Computed values

AlCuIrTi (F4̄3m), cobalt atom occupying an iridium lattice site (CoIr), 1 in 8 by PBEsol → density of electronic states g(E) within roughly 0.4 eV on either side of the Fermi level 0.656 states/eV per atom
Ni3In (Pm-3m), Ge substituting for In, 25% Ge by MS-PBEl → density of electronic states g(E) within roughly 0.4 eV on either side of the Fermi level 0.666 states/eV per atom, spin polarisation near the Fermi level -41.12 %, net spin magnetisation per cell 3.241 μB, highest spin moment of any atom 0.307 μB
PbO₂ (Pnma) by OFR2 (remark: doubtful: the average over energy may be far from the value at the Fermi level itself, and can even change the other way) → density of electronic states g(E) within roughly 0.4 eV on either side of the Fermi level 0.585 states/eV per atom
ScAuAl (P-62c), Ag substituting for Au (next to 6 Al and 3 Sc), 1 in 12 by HSE06 (remark: doubtful: the cells may differ in a second way, such as a distortion that only some of them made, so their differences needn't come from the stated change) → density of electronic states g(E) within roughly 0.4 eV on either side of the Fermi level 0.213 states/eV per atom
Ti4C3O (Cmmm), Ge substituting for C (site 2 of 2), 1 in 12 by OFR2 → density of electronic states g(E) within roughly 0.4 eV on either side of the Fermi level 0.352 states/eV per atom
PbPd₂La₂ (P4/mbm) by HSE06 → density of electronic states g(E) within roughly 0.4 eV on either side of the Fermi level 0.472 states/eV per atom
AuMnLa₂N (P4/mmm), neutral lanthanum vacancy (VLa), 30-atom cell by r2SCAN+rVV10 → density of electronic states g(E) within roughly 0.4 eV on either side of the Fermi level 0.588 states/eV per atom, spin polarisation near the Fermi level -2.86 %, net spin magnetisation per cell 21.83 μB, highest spin moment of any atom 3.447 μB
In₃Pd₁₂Pt (P4/mmm), neutral palladium vacancy (VPd) (site 5 of 5), 32-atom cell by r2SCAN-L → density of electronic states g(E) within roughly 0.4 eV on either side of the Fermi level 0.914 states/eV per atom
Fe₁₃Ge₃ (Pm3̄m), magnesium atom occupying an iron lattice site (MgFe) (site 2 of 4), 1 in 26 by PBEsol → density of electronic states g(E) within roughly 0.4 eV on either side of the Fermi level 0.912 states/eV per atom, spin polarisation near the Fermi level -8.51 %, net spin magnetisation per cell 47.12 μB, highest spin moment of any atom 2.503 μB
GaPtSc (P31m), germanium atom occupying a gallium lattice site (GeGa), 1 in 9 by r2SCAN+D3(BJ)-ATM+SOC → density of electronic states g(E) within roughly 0.4 eV on either side of the Fermi level 0.489 states/eV per atom
In₄Zn₃La₂Mg (P4̄m2) by PBEsol → density of electronic states g(E) within roughly 0.4 eV on either side of the Fermi level 0.357 states/eV per atom
Fe6BGe2 (P-62m) by PBEsol+SOC → density of electronic states g(E) within roughly 0.4 eV on either side of the Fermi level 0.682 states/eV per atom, highest spin moment of any atom 2.251 μB, maximum on-site orbital magnetic moment (absolute value) 0.055 μB